{"formula": "CrCuF₇Sr", "sg": "C2/c", "xc": "r2SCAN meta-GGA", "formation energy ΔEcp relative to the most competing phases [meV atom⁻¹]": 40}
{"formula": "B2O3", "sg": "C2", "xc": "r2SCAN meta-GGA", "calculated Eg^dir [eV]": 7.17}
{"formula": "Al₃Cs₂F₁₃Tl₂", "sg": "P4mm", "xc": "r2SCAN meta-GGA", "theoretical density [g/cc]": 5.43, "formation energy ΔEcp relative to the most competing phases [meV atom⁻¹]": 41, "cohesion energy [eV atom⁻¹]": 4.71}
{"formula": "YScCo2Ge4", "sg": "Pmma", "xc": "r2SCAN meta-GGA", "theoretical density [g/cc]": 6.65, "formation energy ΔEcp relative to the most competing phases [meV atom⁻¹]": 53, "cohesion energy [eV atom⁻¹]": 4.66, "electronic DOS g(EF) [per eV per atom]": 0.43}
{"formula": "AsBa₂Sb₃Zn₂", "sg": "I4mm", "xc": "r2SCAN+rVV10", "theoretical density [g/cc]": 6.19, "cohesion energy [eV atom⁻¹]": 3.20, "electronic DOS g(EF) [per eV per atom]": 0.107}
{"formula": "HgS", "sg": "C2/c", "xc": "r2SCAN+rVV10", "theoretical density [g/cc]": 7.94, "cohesion energy [eV atom⁻¹]": 2.12, "expt.": "HgS (phase not stated): density = 8.1 g/cm³, cohesive energy = 2.04 eV per atom (298 K)"}
{"formula": "CoS₂", "sg": "C2/m", "xc": "DFT (PBEsol)", "formation energy per atom [eV atom⁻¹]": -0.51, "expt.": "CoS2 (pyrite, Pa-3): formation enthalpy = -36.6 kcal/mol, or -0.529 eV/atom (298 K)"}
{"formula": "Ca2Ag3Zn14", "sg": "R3m", "xc": "r2SCAN meta-GGA", "formation energy per atom [eV atom⁻¹]": -0.19}